{"formula": "gas-phase dissociative electron attachment e⁻ + CF3CH=CHCF3 → CF3CHCH + CF3⁻", "case": "parent molecule: (E)-1,1,1,4,4,4-hexafluoro-2-butene", "xc": "ωB97M-V//ωB97X-D3(BJ)", "remark": "not checked against measurements", "thermochemical threshold at 0 K [eV]": 2.88}
{"formula": "dissociative ionization of gaseous RuBr4 into RuBr3 + Br⁺ + 2 e⁻ by electron impact", "xc": "PBE0-D3(BJ)//ωB97X-D3(BJ)", "remark": "not checked against measurements", "thermochemical threshold at 0 K [eV]": 13.81}
{"formula": "gas-phase ion-pair formation e⁻ + CdMe2 → CdMe⁺ + CH3⁻ + e⁻", "xc": "CCSD(T)//ωB97X-D3(BJ)", "remark": "not checked against measurements", "thermochemical threshold at 0 K [eV]": 9.67}
{"formula": "the gas-phase dissociative ionization e⁻ + C2HF → C2F + H⁺ + 2 e⁻", "case": "parent molecule: fluoroacetylene", "xc": "PBE0-D3(BJ)//ωB97X-D3(BJ)", "thermochemical threshold at 0 K [eV]": 19.24}